First-principles data

Crystal, Case, Method, Remark, Result
(CH3)3CNH2 adsorbed on Mo(110) precovered with 10.7 O per nm², 1.12 nm² cell, rev-vdW-DF2, this method missed its lab check on clean surfaces; the layer has a lower arrangement that the search missed, adsorption energy E_ads (negative = bound) -1.44 eV
H2O adsorbed on a Ru(0001) slab already carrying 1.9 chd per nm², "1.59 nm² cell, chd: 1,3-cyclohexadiene", optB88-vdW//rev-vdW-DF2, the same calculation in rev-vdW-DF2 missed its lab check on clean surfaces, adsorption energy E_ads (negative = bound) -0.52 eV
AlCl3/Rh(100) adsorption system, -, optB88-vdW//rev-vdW-DF2, the same calculation in rev-vdW-DF2 missed its lab check, "adsorption energy E_ads (negative = bound) -2.41 eV; formation energy, ΔE_form, using solid Al, HCl gas and H2 gas as references -5.69 eV"
H2O2 on EtCp-precovered Ir(111) (1.9 EtCp/nm²), cell cross-section 1.61 nm^2, rev-vdW-DF2, this method missed its lab check on clean surfaces, adsorption energy E_ads (negative = bound) -0.72 eV
"atomic N adsorbed on Si(111), with one OH on each top Si atom", coverage 0.87 per nm², rev-vdW-DF2//r2SCAN+rVV10, "not checked against measurements; a self-trapped state could be lower; the gap nearly closes, so it's sensitive to the cell and method; an idealized termination; a bond of the surface opens", adsorption energy (negative if bound) -4.87 eV; adsorption energy using one-half the total energy of free N2 as the zero 0.29 eV
Si2H6/r-TiO2(110) (clean), "not dissociated, surface concentration 0.87E14 cm-2", rev-vdW-DF2//r2SCAN+rVV10, "not checked against measurements; depends on the slab's thickness; at best metastable, as a reacted form is lower in r2SCAN+rVV10", adsorption energy (negative if bound) -0.59 eV
Al(CH3)2Cl adsorbed on Al-terminated RuAl(100) with 14.9 × 10¹⁴ atoms/cm² of predeposited Al, cell cross-section 1.07 nm^2, rev-vdW-DF2, this method missed its lab check on clean surfaces; the layer is metastable, adsorption energy E_ads (negative = bound) -1.20 eV; shift in adsorption energy vs. the clean surface (positive if weaker) 0.58 eV
CHF3 on fluorinated bixbyite Y2O3(111) (3.1 bridging F/nm²), "not dissociated, surface concentration 0.52E14 cm-2", r2SCAN+rVV10, not checked against measurements, adsorption energy (negative if bound) -0.66 eV
adsorbed SiBr2 on the Mo–Si-terminated t-MoSi2(110) surface (t = tetragonal), -, rev-vdW-DF2, "this method missed its lab check; some starts fell apart, so it may be short-lived", "adsorption energy E_ads (negative = bound) -3.06 eV; reaction energy to form it from the gases HBr, SiH4 and H2 -3.28 eV"
CF4 adsorbed on hydroxylated monoclinic HfO2(001) with 7.6 × 10¹⁴ bridging OH per cm², "not dissociated, surface concentration 0.95E14 cm-2", HSE06-D3//r2SCAN+rVV10, not checked against measurements, adsorption energy (negative if bound) -0.22 eV
Al(CH3)3 adsorbed on Al-terminated Al3Ti(110) precovered with 8.6 CH3 per nm², 1.4 nm² cell, r2SCAN+rVV10//rev-vdW-DF2, the same calculation in rev-vdW-DF2 missed its lab check on clean surfaces; the surface itself rearranges; the layer rearranges into a lower form than its reference; an adsorbed state may be short-lived; it may split as it lands; the layer has a lower arrangement that the search missed; the layer is metastable, adsorption energy E_ads (negative = bound) -0.51 eV
cyclo[CH2CH2CH2CHCH] adsorbed on Al-terminated Ni2Al3(10-11), -, rev-vdW-DF2, this method missed its lab check, adsorption energy E_ads (negative = bound) -1.64 eV; formation energy relative to CH4(g) and H2(g) 3.17 eV
AlI3 adsorbed on an aluminum-terminated Al3Ta(110) slab precovered with 15.1 fluorine atoms per nm², cell cross-section 1.4 nm^2, RPBE//rev-vdW-DF2, the same calculation in rev-vdW-DF2 missed its lab check on clean surfaces; the surface itself rearranges; the layer rearranges into a lower form than its reference; it may split as it lands; the layer has a lower arrangement that the search missed; the search may have missed a lower arrangement of the layer; may include a further rebuilding of the surface, adsorption energy E_ads (negative = bound) 0.52 eV
"ZnEt2 adsorbed on GaN(0001), with three F for every four top Ga atoms", "not dissociated, surface concentration 0.95E14 cm-2", r2SCAN+rVV10, "not checked against measurements; the slab has an unscreened polarization field; at best metastable, as a reacted form is lower in r2SCAN+rVV10; a bond of the surface opens", adsorption energy (negative if bound) -2.51 eV
Al(CH3)2Cl_ad on the NiAl(110) facet terminated by both Al and Ni and already bearing CH2CHCH2 at a surface density of 3.2 nm⁻², cell cross-section 0.94 nm^2, optB88-vdW//rev-vdW-DF2, the same calculation in rev-vdW-DF2 missed its lab check on clean surfaces, adsorption energy E_ads (negative = bound) -1.15 eV; shift in adsorption energy vs. the clean surface (positive if weaker) 0.07 eV